DFT results

Within LDA, a (1 0 0) slab of Sr3Cr2O8 (C2) (8.6 Å thick layer) is found to have an E_vac − E_VBM of 3.84 eV.